Task: estimate the PBE result for Li2BiAsF12 [#2].
Answer: volume per atom 14 A^3/atom